Calculated properties

r2SCAN meta-GGA predicts that monoclinic CuPtSb4 (space group P2_1/c, no. 14) has a reflectivity (450 nm) of 62 %, a reflectivity (550 nm) of 59 %, a reflectivity (633 nm) of 61 % and a reflectivity (650 nm) of 61 %.
r2SCAN meta-GGA predicts that orthorhombic Ga9Ca3Ge2 (space group Immm, no. 71) has a reflectivity (450 nm) of 62 %, a reflectivity (550 nm) of 63 %, a reflectivity (633 nm) of 65 % and a reflectivity (650 nm) of 66 %.
r²SCAN+rVV10 predicts that tetragonal ordered Ta5Te0.5Se1.5 (space group P4mm, no. 99) has a reflectivity (450 nm) of 42 %, a reflectivity (550 nm) of 49 %, a reflectivity (633 nm) of 52 % and a reflectivity (650 nm) of 53 %.
r2SCAN meta-GGA predicts that hexagonal ordered Sr0.5Ca0.5Au2 (space group P6/mmm, no. 191) has a reflectivity (450 nm) of 41 %, a reflectivity (550 nm) of 51 %, a reflectivity (633 nm) of 46 % and a reflectivity (650 nm) of 45 %.